First-principles data

According to DFT (r2SCAN), C impurity at the (20-21) symmetric tilt boundary with [1-210] tilt axis in hexagonal close-packed Ru (lowest-energy interstitial site, one solute atom per 0.72 nm²) (remark: this method missed its lab check) has a solute segregation energy, referenced to an interstitial site in bulk Ru (negative values favour segregation) of -1.26 eV.

According to DFT (r2SCAN), B at the Ru/TiN coincidence phase boundary, (0001) plane of Ru against the Ti-terminated (111) plane of TiN (ground-state interstitial site, one solute per 1.01 nm² of interface, 16:13 surface-cell match, rotation angle 13.9°, TiN under 0.3% and 0.3% in-plane strain) (remark: not checked against measurements; an idealized interface, with no sites tried inside the TiN) has a solute segregation energy, referenced to an interstitial site in bulk Ru (negative values favour segregation) of -1.11 eV.